Ru_i in amorphous CaMgSi2O6, charge -1, mean over cells' lowest sites | r2SCAN meta-GGA (remark: this method missed its lab check; a learned potential made the glass) | distance from Ru to its nearest atom: 1.97 Å